crystal	space group	functional	density of electronic states g(E) within roughly 0.2 eV on either side of the Fermi level [states/eV per atom]
LaGeSn	I-4m2	DFT (LDA)	0.388